First-principles data

Compound, Symmetry, Method, Magnetization M [μ_B/atom]
orthorhombic CePd6O8, Immm, r2SCAN, 0.0
tetragonal SnBi8Se, I4, r2SCAN+rVV10, 0.0